Calculated properties

compound; symmetry; theory; remark; shortest nearest-neighbor distance [Å]
monoclinic ScSeS; C2/m, monoclinic; HSE06 hybrid DFT; -; 2.358
monoclinic Cu6Pt2Mn; C2/m, monoclinic; DFT (PBEsol); not the ground state; 2.508
Ca2AuGe2; C2/m; r2SCAN meta-GGA; -; 2.498
monoclinic RuSrSi2; P2_1/m, monoclinic; r2SCAN meta-GGA; -; 2.359
monoclinic PbMgS2; C2/m, monoclinic; HSE06 hybrid DFT; -; 2.617
Sc2FeC2; C2/m; r2SCAN meta-GGA; -; 1.858
NiAgZn4; C2/m; r2SCAN meta-GGA; -; 2.458
monoclinic Ga2Au5Ge2; C2/m, monoclinic; r2SCAN meta-GGA; -; 2.538
Hg2Zn3Se3Te2; Cm; HSE06 hybrid DFT; -; 2.467
monoclinic GaCuV2; P2_1/m, monoclinic; r2SCAN meta-GGA; -; 2.540
ScPdIn2; C2/m; r2SCAN meta-GGA; -; 2.772
AgCdAlTe3; Cm; HSE06 hybrid DFT; -; 2.575
monoclinic NbCrCa2O6; P2_1/c, monoclinic; HSE06 hybrid DFT; not the ground state; 1.969
Ba2N2At; C2/c; r2SCAN meta-GGA; -; 1.286
monoclinic V2O3; C2/m, monoclinic; r2SCAN meta-GGA; -; 1.768
monoclinic Al2Cu3Ag2; C2/m, monoclinic; r2SCAN meta-GGA; -; 2.454
monoclinic NiRhY3; P2_1/m, monoclinic; r2SCAN meta-GGA; -; 2.371
monoclinic Pt3CoFe2; P2/m, monoclinic; r2SCAN meta-GGA; -; 2.659
monoclinic Pd3AsSe; C2/m, monoclinic; r2SCAN meta-GGA; -; 2.390
monoclinic Nb2Ta2HfC5; C2/m, monoclinic; r2SCAN meta-GGA; -; 2.221
monoclinic Cu4Ba3Sb4; C2/m, monoclinic; r2SCAN meta-GGA; -; 2.576
monoclinic Sc5CO5; C2/m, monoclinic; r2SCAN meta-GGA; -; 2.113
monoclinic HgCu2GeSTe3; Cm, monoclinic; r2SCAN meta-GGA; -; 2.279
monoclinic GaAuAg2F6; C2/m, monoclinic; HSE06 hybrid DFT; -; 1.871